Simulation summary

Formula & Space group & System & Functional & Result \\
\hline
FeCo5 & No. 123 & - & r²SCAN & largest atomic moment 2.99 μB; magnetisation 2.16 T; size of the spin polarisation at Fermi level 64 %; lead of parallel spins over the best other order 225 meV per magnetic atom \\
ZrNb2C3 & No. 71 & (101) surface plane & RPA, on RPBE's structures & adsorption energy of CO in the RPA -1.16 eV \\
BeAlH5 & No. 4 & (101) surface plane & G0W0@r2SCAN, with the vacuum from r2SCAN & electron affinity by G0W0 2.50 eV; ionisation energy by G0W0 at the most stable face 8.92 eV \\
O1-NiO2 & P-3m1 & - & r2SCAN+U & density 4.89 g/cm³ \\